Calculated properties

crystal  space group  case  theory  result
triclinic Na7K5O6  P1, no. 1  no spin  r²SCAN  mass density 2.33 g/cm³; cohesive energy (E_coh) 2.83 eV/atom
orthorhombic InYBa2O5  Ima2, no. 46  -  r²SCAN  mass density 5.74 g/cm³; signed distance to the hull of all other phases (positive above) 9 meV/atom; cohesive energy (E_coh) 5.62 eV/atom
orthorhombic Au2CaNa  Cmcm, no. 63  -  GGA-PBE  mass density 7.94 g/cm³; signed distance to the hull of all other phases (positive above) 38 meV/atom; cohesive energy (E_coh) 2.82 eV/atom; total density of states (TDOS) at E_F 0.34 per eV per atom
cubic AuMnSb  F-43m, no. 216  -  r²SCAN  mass density 9.40 g/cm³; signed distance to the hull of all other phases (positive above) 31 meV/atom; cohesive energy (E_coh) 3.26 eV/atom; total density of states (TDOS) at E_F 0.06 per eV per atom